DFT results

| Crystal | Case | Functional | Remark | 298 K enthalpy referenced to the isolated reactants [kJ mol⁻¹] |
|---|---|---|---|---|
| the reactant complex of the gas-phase protolysis Mo((CH3)3CN)2Cl2 + CH3OH → Mo((CH3)3CN)2(CH3O)Cl + HCl | singlet | r²SCAN-D4//ωB97X-D3(BJ) | not checked against measurements | -46.3 |
| reactant complex of the gas-phase reaction Ru(dmpd)2 + Si(OH)(NH2)3 → Ru(OSi(NH2)3)(dmpd) + Hdmpd | singlet; second reactant: a molecular model of a silanol on nitride; surface modeled: silicon nitride; Hdmpd: 2,4-dimethyl-1,3-pentadiene, dmpd: 2,4-dimethylpentadienyl | r²SCAN-D4//ωB97X-D3(BJ) | not checked against measurements | -21.1 |
| reactant complex of the gas-phase abstraction Ru(acac)3 + CH3 → Ru(CH3C(O)CHC(CH2)O)(acac)2 + CH4 | triplet; acac: acetylacetonate | PW6B95-D3(BJ)//ωB97X-D3(BJ) | not checked against measurements | -9.2 |
| reactant complex of the gas-phase oxidative addition Ir(MeCp) + HBr → IrH(MeCp)Br | triplet spin state | PW6B95-D3(BJ)//ωB97X-D3(BJ) | not checked against measurements; strong spin-orbit coupling is left out | -94.1 |
| intermediate of the gas-phase oxidative addition Ir(hfac)(CO) + CH4 → IrH(hfac)(CH3)(CO) | singlet, with both the old and the new bonds; hfac: hexafluoroacetylacetonate | r²SCAN-D4//ωB97X-D3(BJ) | not checked against measurements | -95.9 |
| the reactant complex of the gas-phase protolysis Sc(CH3O)Br2 + CH3OH → Sc(CH3O)2Br + HBr | singlet | r²SCAN-D4//ωB97X-D3(BJ) | not checked against measurements | -122.7 |
| pre-reaction complex of the gas-phase ligand exchange VCl₄ + Zn(C₂H₅)₂ → V(C₂H₅)Cl₃ + Zn(C₂H₅)Cl | doublet state | r²SCAN-D4//ωB97X-D3(BJ) | not checked against measurements | -19.5 |
| pre-reaction complex of the gas-phase ligand exchange TaH₃F₂ + BH₃ → TaH₄F + BH₂F | multiplicity = 1 | PW6B95-D3(BJ)//ωB97X-D3(BJ) | not checked against measurements | -197.6 |